Hf2CB (I4_1/amd) | HSE06 | electronic density of states near the Fermi level (within about 0.2 eV) 0.282 states/eV per atom
Pb7Sn3 (C2/m) | r²SCAN | electronic density of states near the Fermi level (within about 0.2 eV) 0.484 states/eV per atom
CrNi (P4/mmm) | HSE06 | electronic density of states near the Fermi level (within about 0.2 eV) 0.597 states/eV per atom | ⟨vF⟩ 4.620 10⁵ m/s
NbRu (Pmmn) | HSE06 | electronic density of states near the Fermi level (within about 0.2 eV) 0.869 states/eV per atom | ⟨vF⟩ 4.870 10⁵ m/s
MoN (molybdenum mononitride) (P6_3/mmc), uniaxial [0001] strain of +1% | LDA | electronic density of states near the Fermi level (within about 0.2 eV) 0.377 states/eV per atom | E_strained − E_unstrained 2.105 meV per atom | longitudinal stress in uniaxial tension (+) or compression (−) 7.151 GPa
V4CrFe (P4/mmm), +1% biaxial strain in the (001) plane | HSE06 | electronic density of states near the Fermi level (within about 0.2 eV) 0.442 states/eV per atom | E_strained − E_unstrained 3.722 meV per atom | average in-plane stress (tensile positive) 4.605 GPa
WNb2C3 (Amm2), at the lattice parameters of WMo2C3 | LDA | electronic density of states near the Fermi level (within about 0.2 eV) 0.581 states/eV per atom
HfTiNbIn (P4mm) | rVV10 | electronic density of states near the Fermi level (within about 0.2 eV) 0.983 states/eV per atom | ⟨vF⟩ 3.262 10⁵ m/s